the aqueous equilibrium [Au(H2O)4]³⁺ + C2H7NO ⇌ [Au(C2H8NO)(OH)(H2O)2]³⁺ + H2O, ligand, in any protonation state: ethanolamine by PBE0-D3(BJ)/SMD//B3LYP-D4 with no outer waters (remark: the same calculation in ωB97M-V/SMD missed its lab check; the method's mean absolute error on like measurements is 8.8 log units; a structure keeps a stray imaginary mode) => log10 of the association constant at 25 °C 30.6